When La4Fe4AlGa [C2] is calculated with r2SCAN (remark: doubtful), the energy of formation is 0.00 eV per atom. When MoAs [Cmcm] is calculated with SevenNet-0 (machine-learned potential), the energy of formation is -0.26 eV per atom. When MnRuI6 [C2/m] is calculated with r²SCAN+rVV10, the energy of formation is -0.59 eV per atom. We ran AM05 on SrPdP [P63/mmc] and found that its energy of formation is -0.99 eV per atom.